crystal	symmetry	theory	r²SCAN adsorption energy difference ΔE_H* − ΔE_S* [eV]
orthorhombic Ca2Rh3Al5	Ibam	r2SCAN	2.16